Simulation summary

When a RbSnTe₂(110) slab [I4/mcm, #140] is calculated with DFT (r2SCAN) (remark: perhaps lowered by a distortion), the surface energy is 0.2 J/m2.